Simulation summary

compound  case  method  remark  result
methyl-terminated OSG (SiCOH) with Me/Si ≈ 0.67 (Si₂₇C₁₈O₄₅H₅₄ cell)  one Ne atom, diffusion bottleneck in a single cell, its center 1.91 Å from the closest atom of the guest-free glass, closest contact d(Ne–H) = 2.45 Å  r²SCAN+rVV10  not checked against measurements; the glass is a bond-switching model; a lower path may be missing  permeation barrier (highest point on the lowest-barrier path through the glass, relative to the free gas) -0.01 eV; energy barrier for diffusion along the easiest path through the glass (highest point minus lowest-energy site) 0.13 eV; zero-point energy correction to the permeation barrier 0.01 eV
amorphous SiO2  one H2O molecule, at one cell's bottleneck, centred 2.11 Å from the nearest atom of the undisturbed glass, closest contact H to O 1.79 Å  rev-vdW-DF2 on r²SCAN+rVV10 geometries  the same calculation in r2SCAN+rVV10 missed its lab check on average over such films; a learned potential made the glass  permeation barrier (highest point on the lowest-barrier path through the glass, relative to the free gas) 0.24 eV; energy barrier for diffusion along the easiest path through the glass (highest point minus lowest-energy site) 0.63 eV
amorphous phase of Si₄O₅N₂  one Kr atom, at the bottleneck of one simulation cell, within a ring of 8 Si, 3 N and 5 O, centered 1.86 Å from the nearest atom of the unperturbed glass, shortest contact Kr···O 2.57 Å  r²SCAN+rVV10  not checked against measurements; a learned potential made the glass  permeation barrier (highest point on the lowest-barrier path through the glass, relative to the free gas) 1.89 eV; energy barrier for diffusion along the easiest path through the glass (highest point minus lowest-energy site) 1.86 eV; zero-point energy correction to the permeation barrier 0.02 eV
bridged organosilica glass (SiCOH) with 25% CH₂ and 75% O bridges (simulated as Si₃₂C₁₆O₄₈H₃₂)  one CO2 molecule, bottleneck of the migration path in one cell (ring of 8 Si, 8 O), centred 2.13 Å from the nearest unperturbed host atom, with a shortest contact of 2.10 Å between O and H  rev-vdW-DF2 on r²SCAN+rVV10 geometries  not checked against measurements; the glass is a bond-switching model  permeation barrier (highest point on the lowest-barrier path through the glass, relative to the free gas) 0.22 eV; energy barrier for diffusion along the easiest path through the glass (highest point minus lowest-energy site) 0.59 eV
Si₄₀O₄₀N₁₈C₁₀H₁₄ model of amorphous SiOCN with 11 at.% hydrogen  one CO molecule, at the bottleneck of one simulation cell, within a ring of 7 Si, 2 N and 5 O, centered 1.76 Å from the nearest atom of the unperturbed glass, shortest contact C···O 2.35 Å  PBE0-D3(BJ) on r²SCAN+rVV10 geometries  not checked against measurements; the glass is a bond-switching model; for the intact gas, which may also react with the glass  permeation barrier (highest point on the lowest-barrier path through the glass, relative to the free gas) 1.93 eV; energy barrier for diffusion along the easiest path through the glass (highest point minus lowest-energy site) 2.33 eV
a-SiCN:H with 21 at.% H (modeled as Si₄₆N₃₂C₂₆H₂₈)  one triplet O2 molecule, at the bottleneck window of one cell, a ring made up of 11 Si, 7 C and 4 N, centered 1.83 Å from the nearest atom of the guest-free glass, shortest contact r(O···H) = 1.95 Å  r²SCAN+rVV10  not checked against measurements; the glass is a bond-switching model; the search can miss sites where the gas takes an electron or reacts; for the intact gas, which may also react with the glass  permeation barrier (highest point on the lowest-barrier path through the glass, relative to the free gas) 0.35 eV; energy barrier for diffusion along the easiest path through the glass (highest point minus lowest-energy site) 0.64 eV; zero-point energy correction to the permeation barrier 0.04 eV
organosilicate glass (SiCOH) with one methyl group to each Si (modelled as Si22C22O33H66)  one CO molecule, at one cell's bottleneck, centred 1.5 Å from the nearest atom of the undisturbed glass, closest contact O to H 2.38 Å  rev-vdW-DF2 on r²SCAN+rVV10 geometries  not checked against measurements; the glass is a bond-switching model  permeation barrier (highest point on the lowest-barrier path through the glass, relative to the free gas) 0.55 eV; energy barrier for diffusion along the easiest path through the glass (highest point minus lowest-energy site) 0.73 eV
hydrogen-free a-SiOC containing 9 at.% carbon (Si₄₂C₁₀O₆₄ cell)  one CO2 molecule  r²SCAN+rVV10  not checked against measurements; the glass is a bond-switching model; for the intact gas, which may also react with the glass; in some cells one of the path's saddles is unconfirmed, so the barrier may be too low  median permeation barrier over 5 cells (highest point on the lowest-barrier path through the glass, relative to the free gas) 0.35 eV; ZPVE-corrected permeation energy barrier (top of the easiest percolation path through the glass, free gas taken as zero, median over 5 cells) 0.39 eV; overall diffusion barrier along the optimal minimum-energy path (MEP) through the glass, referenced to the lowest-energy site (5-cell median) 0.87 eV; diffusion barrier including zero-point energy, from the lowest-energy site to the top of the easiest path through the glass (median over 5 cells) 0.89 eV
a-SiC:H (42 at.% H, Si₄₀C₄₄H₆₀)  one H2O molecule, single-cell bottleneck, center-to-nearest-atom distance 1.59 Å in the pristine glass, closest gas–glass approach 1.77 Å between H and H  r²SCAN on r²SCAN+rVV10 geometries  not checked against measurements; the glass is a bond-switching model; what the saddle joins is unconfirmed; the barrier is only a lower bound for its path; a lower path may be missing  permeation barrier (highest point on the lowest-barrier path through the glass, relative to the free gas) 0.60 eV; energy barrier for diffusion along the easiest path through the glass (highest point minus lowest-energy site) 0.82 eV
H₁₂Si₁₀₈ model of a-Si:H with 10% H  one HF molecule, passing through one cell's bottleneck, a ring of 10 Si, centre 2.08 Å from the closest atom of the undisturbed matrix, closest approach of H to Si 2.29 Å  rev-vdW-DF2 on r²SCAN+rVV10 geometries  not checked against measurements; a learned potential made the glass; for the intact gas, which may also react with the glass  permeation barrier (highest point on the lowest-barrier path through the glass, relative to the free gas) 3.17 eV; energy barrier for diffusion along the easiest path through the glass (highest point minus lowest-energy site) 3.49 eV
amorphous Si₃₆F₈O₆₈ representing fluorosilicate glass (SiOF) with 7 at.% F  one H2O molecule, at the bottleneck of one cell, in a ring of 10 Si and 10 O atoms, centered 2.37 Å from the nearest atom of the unperturbed glass, shortest contact H–F 1.80 Å  PBE0-D3(BJ) on r²SCAN+rVV10 geometries  not checked against measurements; the glass is a bond-switching model  permeation barrier (highest point on the lowest-barrier path through the glass, relative to the free gas) -0.13 eV; energy barrier for diffusion along the easiest path through the glass (highest point minus lowest-energy site) 0.29 eV
Si₃₆O₇₅H₆ model of amorphous SiO₂ with a 1:6 OH-to-Si ratio  one HCl molecule, diffusion bottleneck in a single cell, its center 0.51 Å from the closest atom of the guest-free glass, closest contact d(H–O) = 1.60 Å  r²SCAN+rVV10  not checked against measurements; the glass is a bond-switching model; the top is approximate, as no saddle converged  permeation barrier (highest point on the lowest-barrier path through the glass, relative to the free gas) 0.70 eV; energy barrier for diffusion along the easiest path through the glass (highest point minus lowest-energy site) 1.16 eV; zero-point energy correction to the permeation barrier 0.06 eV